[r2SCAN + SOC] orthorhombic SnS in Pnma, holes in the valence band (remark: The undoped crystal's own electrons and holes change the coefficient by 10 μV/K or more up to 10¹⁸ per cm³ at 600 K and up to 10¹⁹ at 900 K, and the second set's often at heavier doping and lower temperature too. Those values hang on the gap, and on giving electrons and holes the same relaxation time. r2SCAN usually makes a gap too narrow. HSE06 gives these bands a gap of 0.66 eV): Seebeck coefficient S at T = 600 K and doping concentration 1e+18 cm⁻³ = 436 μV/K, Seebeck coefficient S at T = 600 K and doping concentration 1e+19 cm⁻³ = 308 μV/K, Seebeck coefficient S at T = 600 K and doping concentration 1e+20 cm⁻³ = 143 μV/K, Seebeck coefficient S at T = 600 K and doping concentration 1e+21 cm⁻³ = 38 μV/K
[r2SCAN + SOC] BaNbO3 in P6_3/mmc, negative charge carriers (e⁻) (remark: The undoped crystal's own electrons and holes change the coefficient by 10 μV/K or more up to 10¹⁹ per cm³ at 300 K, up to 10²⁰ at 600 K and up to 10²¹ at 900 K, and the second set's often at heavier doping and lower temperature too. Those values, of which some even have their sign reversed, hang on the gap, and on giving electrons and holes the same relaxation time. r2SCAN usually makes a gap too narrow. HSE06 gives these bands a gap of 0.84 eV): Seebeck coefficient S at T = 600 K and doping concentration 1e+18 cm⁻³ = 52 μV/K, Seebeck coefficient S at T = 600 K and doping concentration 1e+19 cm⁻³ = 36 μV/K, Seebeck coefficient S at T = 600 K and doping concentration 1e+20 cm⁻³ = -106 μV/K, Seebeck coefficient S at T = 600 K and doping concentration 1e+21 cm⁻³ = -109 μV/K
[HSE06 + SOC] BaPd(SeO3)2 in C2/c, negative charge carriers (e⁻): Seebeck coefficient S at T = 600 K and doping concentration 1e+18 cm⁻³ = -776 μV/K, Seebeck coefficient S at T = 600 K and doping concentration 1e+19 cm⁻³ = -577 μV/K, Seebeck coefficient S at T = 600 K and doping concentration 1e+20 cm⁻³ = -378 μV/K, Seebeck coefficient S at T = 600 K and doping concentration 1e+21 cm⁻³ = -175 μV/K
[r2SCAN + SOC] Zn2AlO2N in Cmc2_1, negative charge carriers (e⁻): Seebeck coefficient S at T = 600 K and doping concentration 1e+18 cm⁻³ = -419 μV/K, Seebeck coefficient S at T = 600 K and doping concentration 1e+19 cm⁻³ = -228 μV/K, Seebeck coefficient S at T = 600 K and doping concentration 1e+20 cm⁻³ = -79 μV/K
[HSE06 + SOC] In2Se3 in Cc, negative charge carriers (e⁻): Seebeck coefficient S at T = 600 K and doping concentration 1e+18 cm⁻³ = -348 μV/K, Seebeck coefficient S at T = 600 K and doping concentration 1e+19 cm⁻³ = -166 μV/K, Seebeck coefficient S at T = 600 K and doping concentration 1e+20 cm⁻³ = -53 μV/K
[HSE06 + SOC] MgInF5 in C2/c, negative charge carriers (e⁻): Seebeck coefficient S at T = 600 K and doping concentration 1e+18 cm⁻³ = -512 μV/K, Seebeck coefficient S at T = 600 K and doping concentration 1e+19 cm⁻³ = -315 μV/K, Seebeck coefficient S at T = 600 K and doping concentration 1e+20 cm⁻³ = -137 μV/K
[HSE06 + SOC] KCu3Te2 in C2/m, holes in the valence band: Seebeck coefficient S at T = 600 K and doping concentration 1e+18 cm⁻³ = 587 μV/K, Seebeck coefficient S at T = 600 K and doping concentration 1e+19 cm⁻³ = 389 μV/K, Seebeck coefficient S at T = 600 K and doping concentration 1e+20 cm⁻³ = 194 μV/K, Seebeck coefficient S at T = 600 K and doping concentration 1e+21 cm⁻³ = 43 μV/K
[r2SCAN + SOC] ordered In0.5Al0.5Sb in P-4m2, holes in the valence band (remark: The undoped crystal's own electrons and holes change the coefficient by 10 μV/K or more up to 10¹⁸ per cm³ at 900 K, and the second set's often at heavier doping and lower temperature too. Those values hang on the gap, and on giving electrons and holes the same relaxation time. r2SCAN usually makes a gap too narrow. HSE06 gives these bands a gap of 1.02 eV): Seebeck coefficient S at T = 600 K and doping concentration 1e+18 cm⁻³ = 497 μV/K, Seebeck coefficient S at T = 600 K and doping concentration 1e+19 cm⁻³ = 310 μV/K, Seebeck coefficient S at T = 600 K and doping concentration 1e+20 cm⁻³ = 153 μV/K, Seebeck coefficient S at T = 600 K and doping concentration 1e+21 cm⁻³ = 55 μV/K
[HSE06 hybrid DFT] PrPt3B in P4mm, holes in the valence band: Seebeck coefficient S at T = 600 K and doping concentration 1e+18 cm⁻³ = 1 μV/K, Seebeck coefficient S at T = 600 K and doping concentration 1e+19 cm⁻³ = 1 μV/K, Seebeck coefficient S at T = 600 K and doping concentration 1e+20 cm⁻³ = 1 μV/K, Seebeck coefficient S at T = 600 K and doping concentration 1e+21 cm⁻³ = 4 μV/K
[r2SCAN + SOC] HfPtSi in Pnma, holes in the valence band (remark: The undoped crystal's own electrons and holes change the coefficient by 10 μV/K or more up to 10²⁰ per cm³ at 300 K, up to 10²¹ at 600 K and up to 10²¹ at 900 K, and the second set's often at heavier doping and lower temperature too. Those values, of which some even have their sign reversed, hang on the overlap, and on giving electrons and holes the same relaxation time. HSE06 gives these bands no gap): Seebeck coefficient S at T = 600 K and doping concentration 1e+18 cm⁻³ = -8 μV/K, Seebeck coefficient S at T = 600 K and doping concentration 1e+19 cm⁻³ = -6 μV/K, Seebeck coefficient S at T = 600 K and doping concentration 1e+20 cm⁻³ = 10 μV/K, Seebeck coefficient S at T = 600 K and doping concentration 1e+21 cm⁻³ = 68 μV/K
[r2SCAN + SOC] Ca2VO3(AsO4) in Cm, negative charge carriers (e⁻) (remark: The electrons are so heavy that they may hop rather than move in bands, which the calculation assumes): Seebeck coefficient S at T = 600 K and doping concentration 1e+18 cm⁻³ = -852 μV/K, Seebeck coefficient S at T = 600 K and doping concentration 1e+19 cm⁻³ = -654 μV/K, Seebeck coefficient S at T = 600 K and doping concentration 1e+20 cm⁻³ = -455 μV/K, Seebeck coefficient S at T = 600 K and doping concentration 1e+21 cm⁻³ = -256 μV/K
[r2SCAN + SOC] BaAgInSe3 in P2_1/m, holes in the valence band (remark: The undoped crystal's own electrons and holes change the coefficient by 10 μV/K or more up to 10¹⁸ per cm³ at 900 K, and the second set's often at heavier doping and lower temperature too. Those values hang on the gap, and on giving electrons and holes the same relaxation time. r2SCAN usually makes a gap too narrow. HSE06 gives these bands a gap of 1.30 eV): Seebeck coefficient S at T = 600 K and doping concentration 1e+18 cm⁻³ = 619 μV/K, Seebeck coefficient S at T = 600 K and doping concentration 1e+19 cm⁻³ = 422 μV/K, Seebeck coefficient S at T = 600 K and doping concentration 1e+20 cm⁻³ = 227 μV/K, Seebeck coefficient S at T = 600 K and doping concentration 1e+21 cm⁻³ = 42 μV/K
[r2SCAN + SOC] SrCl2·6H2O in P321, negative charge carriers (e⁻): Seebeck coefficient S at T = 600 K and doping concentration 1e+18 cm⁻³ = -486 μV/K, Seebeck coefficient S at T = 600 K and doping concentration 1e+19 cm⁻³ = -290 μV/K, Seebeck coefficient S at T = 600 K and doping concentration 1e+20 cm⁻³ = -118 μV/K
[HSE06 + SOC] Sr2Sb2O7 weberite, negative charge carriers (e⁻): Seebeck coefficient S at T = 600 K and doping concentration 1e+18 cm⁻³ = -442 μV/K, Seebeck coefficient S at T = 600 K and doping concentration 1e+19 cm⁻³ = -248 μV/K, Seebeck coefficient S at T = 600 K and doping concentration 1e+20 cm⁻³ = -90 μV/K
[HSE06 + SOC] SrIn2P2 in P6_3/mmc, holes in the valence band: Seebeck coefficient S at T = 600 K and doping concentration 1e+18 cm⁻³ = 424 μV/K, Seebeck coefficient S at T = 600 K and doping concentration 1e+19 cm⁻³ = 232 μV/K, Seebeck coefficient S at T = 600 K and doping concentration 1e+20 cm⁻³ = 83 μV/K
[HSE06 + SOC] ZnHfO3 in R-3c, holes in the valence band: Seebeck coefficient S at T = 600 K and doping concentration 1e+18 cm⁻³ = 749 μV/K, Seebeck coefficient S at T = 600 K and doping concentration 1e+19 cm⁻³ = 551 μV/K, Seebeck coefficient S at T = 600 K and doping concentration 1e+20 cm⁻³ = 355 μV/K, Seebeck coefficient S at T = 600 K and doping concentration 1e+21 cm⁻³ = 180 μV/K
[HSE06 + SOC] Rb2PtTe2 in Immm, negative charge carriers (e⁻): Seebeck coefficient S at T = 600 K and doping concentration 1e+18 cm⁻³ = -649 μV/K, Seebeck coefficient S at T = 600 K and doping concentration 1e+19 cm⁻³ = -450 μV/K, Seebeck coefficient S at T = 600 K and doping concentration 1e+20 cm⁻³ = -254 μV/K, Seebeck coefficient S at T = 600 K and doping concentration 1e+21 cm⁻³ = -74 μV/K
[HSE06 + SOC] Mg2TeO5 in C2/c, negative charge carriers (e⁻): Seebeck coefficient S at T = 600 K and doping concentration 1e+18 cm⁻³ = -482 μV/K, Seebeck coefficient S at T = 600 K and doping concentration 1e+19 cm⁻³ = -287 μV/K, Seebeck coefficient S at T = 600 K and doping concentration 1e+20 cm⁻³ = -117 μV/K
[HSE06 + SOC] SrZn(OH)4·H2O in P-1, negative charge carriers (e⁻): Seebeck coefficient S at T = 600 K and doping concentration 1e+18 cm⁻³ = -485 μV/K, Seebeck coefficient S at T = 600 K and doping concentration 1e+19 cm⁻³ = -290 μV/K, Seebeck coefficient S at T = 600 K and doping concentration 1e+20 cm⁻³ = -118 μV/K
[HSE06 + SOC] LiNb3O8 in C2/c, holes in the valence band: Seebeck coefficient S at T = 600 K and doping concentration 1e+18 cm⁻³ = 760 μV/K, Seebeck coefficient S at T = 600 K and doping concentration 1e+19 cm⁻³ = 562 μV/K, Seebeck coefficient S at T = 600 K and doping concentration 1e+20 cm⁻³ = 366 μV/K, Seebeck coefficient S at T = 600 K and doping concentration 1e+21 cm⁻³ = 183 μV/K
[r2SCAN + SOC] Na2UTeO7 in Ama2, negative charge carriers (e⁻) (remark: The electrons are so heavy that they may hop rather than move in bands, which the calculation assumes): Seebeck coefficient S at T = 600 K and doping concentration 1e+18 cm⁻³ = -801 μV/K, Seebeck coefficient S at T = 600 K and doping concentration 1e+19 cm⁻³ = -603 μV/K, Seebeck coefficient S at T = 600 K and doping concentration 1e+20 cm⁻³ = -404 μV/K, Seebeck coefficient S at T = 600 K and doping concentration 1e+21 cm⁻³ = -202 μV/K
[r2SCAN + SOC] ordered Mg0.75Cd0.25Te in P-4m2, negative charge carriers (e⁻): Seebeck coefficient S at T = 600 K and doping concentration 1e+18 cm⁻³ = -372 μV/K, Seebeck coefficient S at T = 600 K and doping concentration 1e+19 cm⁻³ = -186 μV/K, Seebeck coefficient S at T = 600 K and doping concentration 1e+20 cm⁻³ = -63 μV/K
[r2SCAN + SOC] Li2VO2(PO4) in Pna21, electrons (remark: The electrons are so heavy that they may hop rather than move in bands, which the calculation assumes): Seebeck coefficient S at T = 600 K and doping concentration 1e+18 cm⁻³ = -800 μV/K, Seebeck coefficient S at T = 600 K and doping concentration 1e+19 cm⁻³ = -602 μV/K, Seebeck coefficient S at T = 600 K and doping concentration 1e+20 cm⁻³ = -403 μV/K, Seebeck coefficient S at T = 600 K and doping concentration 1e+21 cm⁻³ = -203 μV/K
[HSE06 + SOC] K2AgP in Cmcm, negative charge carriers (e⁻): Seebeck coefficient S at T = 600 K and doping concentration 1e+18 cm⁻³ = -492 μV/K, Seebeck coefficient S at T = 600 K and doping concentration 1e+19 cm⁻³ = -297 μV/K, Seebeck coefficient S at T = 600 K and doping concentration 1e+20 cm⁻³ = -128 μV/K, Seebeck coefficient S at T = 600 K and doping concentration 1e+21 cm⁻³ = -58 μV/K
[HSE06 + SOC] Be2PN3 in Cmc21, holes: Seebeck coefficient S at T = 600 K and doping concentration 1e+18 cm⁻³ = 664 μV/K, Seebeck coefficient S at T = 600 K and doping concentration 1e+19 cm⁻³ = 467 μV/K, Seebeck coefficient S at T = 600 K and doping concentration 1e+20 cm⁻³ = 277 μV/K, Seebeck coefficient S at T = 600 K and doping concentration 1e+21 cm⁻³ = 138 μV/K
[HSE06 + SOC] CdSnF6 in R-3, holes in the valence band: Seebeck coefficient S at T = 600 K and doping concentration 1e+18 cm⁻³ = 838 μV/K, Seebeck coefficient S at T = 600 K and doping concentration 1e+19 cm⁻³ = 639 μV/K, Seebeck coefficient S at T = 600 K and doping concentration 1e+20 cm⁻³ = 441 μV/K, Seebeck coefficient S at T = 600 K and doping concentration 1e+21 cm⁻³ = 244 μV/K
[HSE06 + SOC] NaSb in P2_1/c, holes in the valence band: Seebeck coefficient S at T = 600 K and doping concentration 1e+18 cm⁻³ = 655 μV/K, Seebeck coefficient S at T = 600 K and doping concentration 1e+19 cm⁻³ = 459 μV/K, Seebeck coefficient S at T = 600 K and doping concentration 1e+20 cm⁻³ = 267 μV/K, Seebeck coefficient S at T = 600 K and doping concentration 1e+21 cm⁻³ = 100 μV/K
[HSE06 + SOC] SrAl4O7 in C2/c, holes in the valence band: Seebeck coefficient S at T = 600 K and doping concentration 1e+18 cm⁻³ = 716 μV/K, Seebeck coefficient S at T = 600 K and doping concentration 1e+19 cm⁻³ = 517 μV/K, Seebeck coefficient S at T = 600 K and doping concentration 1e+20 cm⁻³ = 317 μV/K, Seebeck coefficient S at T = 600 K and doping concentration 1e+21 cm⁻³ = 106 μV/K
[r2SCAN + SOC] MoCoB in Pnma, negative charge carriers (e⁻) (remark: The undoped crystal's own electrons and holes change the coefficient by 10 μV/K or more up to 10²¹ per cm³ at 300 K, up to 10²¹ at 600 K and up to 10²¹ at 900 K, and the second set's often at heavier doping and lower temperature too. Those values, of which some even have their sign reversed, hang on the overlap, and on giving electrons and holes the same relaxation time. r2SCAN can close a real gap. HSE06 gives these bands no gap): Seebeck coefficient S at T = 600 K and doping concentration 1e+18 cm⁻³ = 7 μV/K, Seebeck coefficient S at T = 600 K and doping concentration 1e+19 cm⁻³ = 7 μV/K, Seebeck coefficient S at T = 600 K and doping concentration 1e+20 cm⁻³ = 6 μV/K, Seebeck coefficient S at T = 600 K and doping concentration 1e+21 cm⁻³ = -8 μV/K
[r2SCAN + SOC] KCrO3Cl in P21/c, holes (remark: The holes are so heavy that they may hop rather than move in bands, which the calculation assumes): Seebeck coefficient S at T = 600 K and doping concentration 1e+18 cm⁻³ = 803 μV/K, Seebeck coefficient S at T = 600 K and doping concentration 1e+19 cm⁻³ = 605 μV/K, Seebeck coefficient S at T = 600 K and doping concentration 1e+20 cm⁻³ = 406 μV/K, Seebeck coefficient S at T = 600 K and doping concentration 1e+21 cm⁻³ = 202 μV/K
[r2SCAN + SOC] LiSbS2 in C2/c, holes (remark: The undoped crystal's own electrons and holes change the coefficient by 10 μV/K or more up to 10¹⁸ per cm³ at 600 K and up to 10¹⁹ at 900 K, and the second set's often at heavier doping and lower temperature too. Those values hang on the gap, and on giving electrons and holes the same relaxation time. r2SCAN usually makes a gap too narrow. HSE06 gives these bands a gap of 0.92 eV): Seebeck coefficient S at T = 600 K and doping concentration 1e+18 cm⁻³ = 414 μV/K, Seebeck coefficient S at T = 600 K and doping concentration 1e+19 cm⁻³ = 245 μV/K, Seebeck coefficient S at T = 600 K and doping concentration 1e+20 cm⁻³ = 96 μV/K
[r2SCAN + SOC] Na14Cd2O9 in P-3, electrons: Seebeck coefficient S at T = 600 K and doping concentration 1e+18 cm⁻³ = -450 μV/K, Seebeck coefficient S at T = 600 K and doping concentration 1e+19 cm⁻³ = -257 μV/K, Seebeck coefficient S at T = 600 K and doping concentration 1e+20 cm⁻³ = -97 μV/K